DFT results

- tetragonal BaSrTi2O6 (space group P4/mmm): DFT-PBEsol (remark: doubtful: the cells may differ in a second way, such as a distortion that only some of them made, so their differences needn't come from the stated change) density 5.651 g/cm³, mean NN distance 2.131 Å
- tetragonal In3O4I (space group P4/mmm): DFT-PBEsol density 6.723 g/cm³, mean NN distance 2.311 Å, length of lattice vector a 3.872 Å, c-axis lattice parameter 8.821 Å, avg. NN distance at the I site (22 neighbors) 3.732 Å
- hexagonal Ag2AlBC2 (space group P-6m2): DFT-PBEsol density 6.455 g/cm³, mean NN distance 2.104 Å, length of lattice vector a 3.108 Å, c-axis lattice parameter 8.538 Å, avg. NN distance at the Ag site (18 neighbors) 2.895 Å
- rhombohedral YAlN2 (space group R-3m): DFT-PBEsol density 5.295 g/cm³, mean NN distance 2.201 Å, length of lattice vector a 3.194 Å, c-axis lattice parameter 15.32 Å, avg. NN distance at the Y site (6 neighbors) 2.340 Å
- rhombohedral PbCo2TiO6 (space group R3): DFT-PBEsol density 7.380 g/cm³, mean NN distance 1.957 Å, length of lattice vector a 5.146 Å, c-axis lattice parameter 13.80 Å, avg. NN distance at the Co site (6 neighbors) 1.978 Å
- K3BrI2 (space group P4/mmm): DFT-PBEsol density 3.519 g/cm³, mean NN distance 3.566 Å, length of lattice vector a 4.140 Å, c-axis lattice parameter 12.41 Å, mean distance between the K site and its first-shell neighbors 3.763 Å
- CuBiCl4 (space group C2/m): PBE+D3(BJ) density 4.511 g/cm³, mean NN distance 2.622 Å, length of lattice vector a 11.96 Å, lattice parameter b 3.826 Å, c-axis lattice parameter 6.709 Å, interaxial angle β in the conventional cell 96.52 °
- hexagonal CrSi2 (space group P6_422): DFT-r2SCAN density 5.168 g/cm³, mean NN distance 2.452 Å, length of lattice vector a 4.366 Å, c-axis lattice parameter 6.315 Å, avg. NN distance at the Cr site (10 neighbors) 2.494 Å; vs experimental value: density = 4910 kg/m³ (C40), a = 4.42, c = 6.35 Å (C40)
- NaAg2AsS4 (space group I-42m): DFT (LDA) density 4.154 g/cm³, mean NN distance 2.330 Å, length of lattice vector a 6.029 Å, c-axis lattice parameter 9.718 Å, avg. NN distance at the As site (4 neighbors) 2.192 Å
- trigonal SnSSe (space group P3m1), P3m1 ordering, 10% unlike pairs: r²SCAN+D3(BJ) density 5.171 g/cm³, mean NN distance 2.638 Å, length of lattice vector a 3.743 Å, c-axis lattice parameter 30.40 Å
- AgCrO2 (space group C2/m): DFT-PBEsol density 6.916 g/cm³, mean NN distance 2.003 Å, length of lattice vector a 4.982 Å, lattice parameter b 2.964 Å, c-axis lattice parameter 6.430 Å, interaxial angle β in the conventional cell 104.0 °; vs experimental value: AgCrO2 (delafossite type, R-3m): density = 6.63 g/cm³
- trigonal Ga3NAs2 (space group P3m1): DFT-PBEsol density 5.503 g/cm³, mean NN distance 2.202 Å, length of lattice vector a 3.745 Å, c-axis lattice parameter 9.265 Å, avg. NN distance at the As site (4 neighbors) 2.389 Å
- CdBe3Te4 (space group Cm): DFT-PBEsol density 5.408 g/cm³, mean NN distance 2.482 Å, length of lattice vector a 15.33 Å, lattice parameter b 4.086 Å, c-axis lattice parameter 7.159 Å, interaxial angle β in the conventional cell 117.1 °
- trigonal Zn3SeTe2 (space group P-3m1): DFT-PBEsol density 6.910 g/cm³, mean NN distance 2.739 Å, length of lattice vector a 3.886 Å, c-axis lattice parameter 9.743 Å, avg. NN distance at the Zn site (6 neighbors) 2.772 Å
- rhombohedral Ta2MoCo9 (space group R3m): DFT-PBEsol density 12.03 g/cm³, mean NN distance 2.449 Å, length of lattice vector a 5.067 Å, c-axis lattice parameter 18.40 Å, avg. NN distance at the Mo site (12 neighbors) 2.527 Å
- cubic AlN (space group F-43m), under biaxial strain of +0.8% in the (001) plane: DFT-PBEsol density 3.223 g/cm³, mean NN distance 1.900 Å, shortest N–neighbor distance in the first coordination shell 1.900 Å, first-shell N bond distance (max.) 1.900 Å, (001) out-of-plane strain -0.902 %; vs experimental value: unstrained AlN (P63mc): density = 3.28 g/cm³ (substrate ceramic)